Simulation summary

ordered Sn0.5Ge0.5C in Amm2, #38 by revTPSS (remark: doubtful: it includes the strain energy of another functional's geometry) => energy of mixing ΔE_mix (reference states: GeC and SnC, both in space group Cmmm) 40.85 meV atom⁻¹